Calculated properties

At the optB86b-vdW level, an In_Ni center in cubic nickel thallium osmium oxide (NiTl₂OsO₆) (Fm3̄m) (site fraction 1/4) (remark: not the ground state; doubtful: it includes the strain energy of another functional's geometry) shows a substitution energy E_sub of -2.22 eV.
At the HSE06 level, a Mg_Li center in tetragonal cesium lithium mercury selenide (CsLiHgSe₂) (I4̄m2) (site fraction 1/5) (remark: doubtful: it includes the strain energy of another functional's geometry) shows a substitution energy E_sub of 0.89 eV.
According to GGA-PBEsol, a Pd_Pb center (6-fold site) in tetragonal lead oxide (Pb₃O₄) (P4₂/mbc) (site fraction 1/12) (remark: doubtful: two programs disagree under PBEsol) has a substitution energy E_sub of 1.45 eV.
According to HSE06, Ag substituting for In (site 1 of 2) in Pd3InAs (P1) (1 in 6) (remark: doubtful: it includes the strain energy of another functional's geometry) has a substitution energy E_sub of 1.35 eV.
At the HSE06 level, a Ge_Al center in monoclinic Ag-Al compound AgAl₄ (C2/m) (site fraction 1/24) (remark: doubtful: it includes the strain energy of another functional's geometry) shows a substitution energy E_sub of 0.50 eV.
At the OFR2 level, an Ag_Si center in A15 Cr₃Si (site fraction 1/8) shows a substitution energy E_sub of 3.82 eV.
At the r²SCAN+SOC level, an Al_Pt center (site 1 of 5) in tetragonal Nb-Pt-Zn compound NbPt₁₂Zn₃ (P4/mmm) (site fraction 1/24) (remark: doubtful: it includes the strain energy of another functional's geometry) shows a substitution energy E_sub of -0.27 eV.
At the GGA-PBEsol level, a Ni_Cu center (4-fold site) in cubic strontium copper oxide (SrCu₇O₁₂) (Im3̄) (site fraction 1/14) shows a substitution energy E_sub of -0.49 eV.
At the PET-OMat-S (machine-learned potential) level, a La_Y center in β-Y₂Si₂O₇ (C2/m) (site fraction 1/6) shows a substitution energy E_sub of 0.26 eV.
At the GGA-PBEsol level, a Tl_In center in rhombohedral titanium indium nitride (Ti₅In₂N₃) (R3̄m) (site fraction 1/8) shows a substitution energy E_sub of 0.47 eV.
At the TM level, an As_Te center in trigonal CsRbTeSe (P3m1) (site fraction 1/9) (remark: doubtful: it includes the strain energy of another functional's geometry) shows a substitution energy E_sub of 1.61 eV.
At the r²SCAN+rVV10 level, Co substituting for Si in Hf3Si2 (P4/mbm) (1 in 12) shows a substitution energy E_sub of 2.16 eV.
At the GGA-PBEsol level, a Cl_O center (site 1 of 2) in rhombohedral magnesium scandium niobium oxide (Mg₂ScNbO₆) (R3) (site fraction 1/24) shows a substitution energy E_sub of 4.38 eV.
According to r²SCAN+D3(BJ)-ATM+SOC, a Nb_Zr center in cubic Sc-Zr-Rh compound ScZrRh₂ (Fm3̄m) (site fraction 1/8) has a substitution energy E_sub of 1.42 eV.
According to SG4, a Hf_Zr center in rhombohedral Zr-Ti-Ir compound Zr₂Ti₃Ir (R3̄m) (site fraction 1/8) has a substitution energy E_sub of 0.06 eV.
At the MACE-MPA-0 (machine-learned potential) level, Hg substituting for Zn (site 1 of 2) in Mg3CdZn2O6 (Pmm2) (1 in 8) shows a substitution energy E_sub of 2.64 eV.